PET-OMat-S (machine-learned potential) gives ZrAgGa [F-43m] an E_form of -0.13 eV per atom.
HSE06 hybrid DFT predicts that NbRhNi4 [F-43m] has a theoretical electronic band gap of 0.00 eV.
vdW-DF-cx predicts that SrYCuSe3 [Cmcm] has a harmonic mean of the directional hole effective masses of 0.484 m_e.
PET-OMat-S (machine-learned potential) gives La3Sb2Te [P-3m1] a volume per atom of 34.8 A^3/atom.
GGA-PBEsol predicts that L12 TiIr3 (+2% biaxial strain in the (001) plane) has a lowest optical phonon frequency at Γ (imaginary shown as negative) of 123.7 cm⁻¹.
PET-OMat-S (machine-learned potential) predicts that Ti2Co2Al [Immm] has a lowest optical phonon frequency at Γ (imaginary shown as negative) of 147.4 cm⁻¹.
SevenNet-l3i5 (machine-learned potential) predicts that ordered In0.25Ga0.75P0.5Sb0.5 [Pm] (-3% uniaxial strain along [100]) has a volume per atom of 26.0 A^3/atom.
optB88-vdW gives BiSbTe2Cl2 [Pm] a lowest optical phonon frequency at Γ (imaginary shown as negative) of 51.14 cm⁻¹.
r2SCAN meta-GGA predicts that LaSc2N [R-3m] has an E_form of -0.97 eV per atom.
DFT-LDA predicts that ordered In0.25Al0.75Sb [P-43m] (at 3 GPa) has a theoretical minimum direct band gap of 0.916 eV.
r2SCAN meta-GGA gives NbRh2Al3 [P4/mmm] (-1% biaxial strain in the (001) plane) a cell parameter a of 2.919 Å, a lattice parameter c of 10.01 Å, a theoretical density of 7.391 g/cm^3, an average nearest-neighbor distance of 2.606 Å, a shortest Al–X distance (X in the first shell) of 2.553 Å and a first-shell Al bond distance (max.) of 3.029 Å.
optPBE-vdW gives WTaRuNi [Pmmm] a mean density of states in a window of roughly ±0.2 eV centred on E_F of 0.747 states/eV per atom and an avg. Fermi velocity v_F of 4.785 10⁵ m/s.
HSE06 hybrid DFT predicts that HfTa4NbC6 [P3m1] has a mean density of states in a window of roughly ±0.4 eV centred on E_F of 0.255 states/eV per atom.
r2SCAN meta-GGA predicts that ordered PtSi1.5Ge0.5 [Pm] has a mean density of states in a window of roughly ±0.4 eV centred on E_F of 0.321 states/eV per atom, a highest Gamma-point phonon wavenumber of the calculated cell of 430.9 cm⁻¹ and an excess enthalpy over a mechanical mixture of Pnnm PtGe2 and Pnnm PtSi2 of 0.442 meV atom⁻¹.
HSE06 hybrid DFT predicts that Mg3Y2Sc [P4/mmm] has a K_0 of 46 GPa.
HSE06 hybrid DFT gives Ti4TaCo3 [P4/mmm] a theoretical electronic band gap of 0.00 eV.